{"compound": "Mg3ZrRh3", "space_group": "Cmmm, no. 65", "method": "r2SCAN meta-GGA", "mean Bader effective charge Q_B of Mg [e]": 1.51, "mean Bader effective charge Q_B of Zr [e]": 1.46, "mean Bader effective charge Q_B of Rh [e]": -2.00}
{"compound": "Sn2TaNbS4", "space_group": "P-6m2", "method": "r2SCAN meta-GGA", "Fermi-level density of states g(E_F) in the presence of SOC [per eV per atom]": 0.29}
{"compound": "Sc2Au4Zn3", "space_group": "C2/m", "method": "r2SCAN meta-GGA", "V/N [Å³/atom]": 17.5}
{"compound": "Ca2IrGa3", "space_group": "R-3m, no. 166", "method": "r2SCAN meta-GGA", "magnitude of the Ga quadrupole coupling constant [MHz]": 31.9, "frequency of the uppermost Ga NQR line [MHz]": 16.1}
{"compound": "praseodymium orthophosphate", "space_group": "P21/c, no. 14", "method": "r2SCAN meta-GGA", "V_zz at the P nucleus [×10²¹ V/m²]": -1.02, "asymmetry parameter η of the P EFG tensor": 0.54}
{"compound": "Ni2IrSb", "space_group": "P4/mmm, no. 123", "method": "r2SCAN meta-GGA", "Bader volume averaged over Ni sites [Å^3]": 10.8, "Bader volume averaged over Ir sites [Å^3]": 17.6, "Bader volume averaged over Sb sites [Å^3]": 15.3}
{"compound": "MgCuAgGa", "space_group": "F-43m", "method": "r2SCAN meta-GGA", "per-atom electron population of the occupied Ga(4p) states": 3.2, "mean energy of the filled gallium 4p states measured from the Fermi level [eV]": -3.36}
{"compound": "La2AtBr5", "space_group": "Pm", "method": "r2SCAN+rVV10", "effective mass of electrons [m0]": 29.00}